Formula; Space group; measured; Functional; Result
tetragonal Cr3Ge; P4/mmm, #123; Cr3Ge (cubic, Pm-3n): density 7.68 g/cm³ (theoretical); r²SCAN; "density 6.75 g/cm³; energy above competing phases 31 meV/atom; cohesive energy 3.56 eV/atom; states at Fermi level 0.49 per eV per atom"
orthorhombic BiLi5O; Pna21, #33; -; r2SCAN+rVV10; "density 4.08 g/cm³; energy above competing phases 18 meV/atom; cohesive energy 3.12 eV/atom"
orthorhombic Ru2TiP3; Pnma, #62; -; r2SCAN+rVV10; "density 6.68 g/cm³; energy above competing phases 83 meV/atom; cohesive energy 5.65 eV/atom; states at Fermi level 0.47 per eV per atom"
chalcopyrite GaLiTe2; I-42d, #122; -; r2SCAN+rVV10; "density 4.67 g/cm³; cohesive energy 3.13 eV/atom"
monoclinic TaLaSr2O6; P21, #4; -; r²SCAN; "density 6.56 g/cm³; energy above competing phases -3 meV/atom; cohesive energy 6.63 eV/atom"
orthorhombic In4Fe3MnO12; Pmma, #51; -; r2SCAN+U+rVV10; "density 6.21 g/cm³; energy above competing phases 8 meV/atom"
monoclinic Ta3Te5; C2/m, #12; -; r2SCAN+rVV10; "density 9.25 g/cm³; energy above competing phases 24 meV/atom; cohesive energy 5.09 eV/atom; states at Fermi level 0.44 per eV per atom"
kyanite (Al2SiO5); P-1; density 3.68 g/cm³ (kyanite, 298 K); r²SCAN; "density 3.67 g/cm³; energy above competing phases -6 meV/atom; cohesive energy 6.46 eV/atom"
trigonal Al3B7O12N2; P3m1, #156; -; r²SCAN; "density 3.27 g/cm³; energy above competing phases 90 meV/atom; cohesive energy 6.63 eV/atom"
BiGeSe4; P21/c; -; r2SCAN+rVV10; "density 5.55 g/cm³; energy above competing phases 43 meV/atom; cohesive energy 3.19 eV/atom"
monoclinic Cu15O20As2; C2/m, #12; -; r²SCAN; "density 5.94 g/cm³; energy above competing phases 33 meV/atom; cohesive energy 4.11 eV/atom"
triclinic W2TiO6; P-1, #2; -; r2SCAN+U; "density 8.32 g/cm³; energy above competing phases 23 meV/atom"